Hf2WMoSi8 (Cmm2), on the lattice of Ta2WMoSi8 by DFT (PBEsol) => density of states within about 0.4 eV of the Fermi level 0.372 states/eV per atom